DFT results

Within r2SCAN, an N dangling bond (backed by two Si) near the interface of Si3N4 on GaN(1-100) (depth in a-Si3N4 = 1.5 Å, relative to interface 1) (remark: one site in one model; shallow levels aren't counted) is found to have a stable charge state q at EF = EV (GaN) of 1 e and an equilibrium charge state with EF at the conduction band edge of GaN of -1 e.